DFT results

* Ga5Al3Se6S2 in P3m1: DFT-LDA (remark: doubtful) electron effective mass 0.18 m_e
* Zn2HfSiO6 in P21/c: r²SCAN electron effective mass 0.36 m_e
* lanthanum bismuth aluminum oxide LaBiAl2O6 in I-42m: GGA-PBE electron effective mass 0.28 m_e
* Sr3Ti2SnO9 in P4/mmm, +3% biaxial strain in the (001) plane: GGA-PBE electron effective mass 0.70 m_e
* calcium zinc hydride Ca2ZnH6 in I4/mmm: r²SCAN electron effective mass 0.47 m_e
* Y2ScInN4 in R3m, -1.5% biaxial strain in the (0001) plane: GGA-PBE electron effective mass 0.36 m_e
* B3Al2As5 in C2: r²SCAN electron effective mass 0.35 m_e
* ScCu2InO4 in P2/m, +1% biaxial strain in the (001) plane, other dimensions held: GGA-PBE electron effective mass 0.66 m_e